## gaseous La(NEtMe)3
PBE0-D3(BJ) results
shortest La–N bond distance between the central atom and a ligand: 2.275 Å
maximum La-N distance between the central atom and its ligands: 2.285 Å
IAO atomic charge at the La centre: 1.05 e
central-atom La charge from Bader charge analysis: 1.98 e

## gaseous [La(NMe2)3]2
PBE0-D3(BJ) results
shortest La–N bond distance between the central atom and a ligand: 2.274 Å
maximum La-N distance between the central atom and its ligands: 2.565 Å
IAO atomic charge at the La centre: 1.07 e
central-atom La charge from Bader charge analysis: 2.01 e
M···M distance (M = central atom): 3.862 Å

## gaseous La(iPr-fmd)2⁻, singlet, anion of: bis(N,N'-diisopropylformamidinato)lanthanum
ωB97X-D3(BJ) results
center-to-ligand d_min(La–N): 2.555 Å
longest La–N distance from the central atom to a ligand: 2.562 Å
minimum bond angle θ(N–La–N): 54 °
widest angle at lanthanum between two La–N bonds: 157 °